1. ScTiN₂ (P4/mmm): DFT (PBEsol) (remark: doubtful: it includes the strain energy of another functional's geometry) ΔH_mix relative to ScN (Fm-3m) and TiN (Fm-3m) 23.92 meV/atom
2. HfSnS₂Se₂ (Pm), nanosheet, N = 2 layers: RPBE (remark: doubtful) electron work function 5.71 eV
3. HfZrO4 (Pc): TPSS (remark: doubtful: it includes the strain energy of another functional's geometry) formation energy from the elements -3.57 eV/atom
4. face-centered cubic gold: DFT-LDA D(E) averaged from about 0.2 eV below to about 0.2 eV above E_F 0.279 states/eV per atom, average Fermi velocity 13.47 10⁵ m/s
5. Co₄Cu₃ (P3m1): r2SCAN meta-GGA D(E) averaged from about 0.4 eV below to about 0.4 eV above E_F 0.592 states/eV per atom, near-E_F spin polarization -52.77 %, largest atomic spin magnetic moment 1.891 Bohr magnetons
6. HfSi₂N₄ (Pm), Ga at the Si position (GaSi) (site 4 of 4), 25% Ga-doped: DFT-LDA (remark: doubtful) net spin magnetisation per cell 0.434 Bohr magnetons, largest atomic spin magnetic moment 0.214 Bohr magnetons
7. Ga₂AlAs₃ (P2): DFT (PBE) cell length a 5.763 Å, b 5.760 Å, c-axis lattice parameter 9.089 Å
8. delta′-dititanium nitride(1 0 0), t_film = 10.3 Å: DFT (PBEsol) calculated electronic band gap 0.00 eV
9. Pb₂SSe (R-3m), neutral antisite Pb on the Se sublattice (PbSe), relative to the pure elements, supercell of 52 atoms: DFT (PBE) (remark: doubtful: it includes the strain energy of another functional's geometry) E_f 3.18 eV
10. GeSi₁₅ (Amm2), neutral vacancy on the Si sublattice (VSi) (site 6 of 8), Si-rich case, periodic cell with 32 atoms: DFT (PBEsol) E_f 3.36 eV
11. fcc platinum(0 0 1), t_film = 5.9 Å: r2SCAN meta-GGA D(E) averaged from about 0.2 eV below to about 0.2 eV above E_F 1.654 states/eV per atom
12. indium metal (P6₃/mmc): DFT (PBEsol) cell length a 3.345 Å, c-axis lattice parameter 5.249 Å, mass density 7.497 g cm⁻³, average nearest-neighbor distance ⟨d_NN⟩ 3.258 Å, shortest interatomic distance 3.258 Å; vs experiment: In (distorted fcc, I4/mmm): density = 7.3 g/cm³